Calculated properties

r2SCAN predicts that monoclinic ordered Ti$_{2}$Mg$_{0.75}$Cd$_{0.25}$ (space group C2/m, #12) (remark: doubtful: the average over energy may be far from the value at the Fermi level itself, and can even change the other way) has a density of states within about 0.4 eV of the Fermi level of 0.639 states/eV per atom.
LDA gives monoclinic Pb$_{2}$Mn$_{2}$S$_{3}$Te (space group Pm, #6) (remark: not the ground state) a largest spin moment on one atom of 4.138 μB and a hole mass (harmonic mean over directions) of 0.353 m_e.
HSE06 predicts that tetragonal AgCuSn$_{2}$ (space group P4/mmm, #123) has a density of states within about 0.2 eV of the Fermi level of 0.294 states/eV per atom, a mean Fermi velocity of 10.53 10⁵ m/s, an elastic constant C11 of 101.9 GPa, an elastic constant C12 of 51.34 GPa, an elastic constant C13 of 52.62 GPa and an elastic constant C33 of 98.11 GPa.
r²SCAN+D3(BJ) gives CdZn3O4 (space group Amm2) a hole mass (harmonic mean over directions) of 0.412 m_e.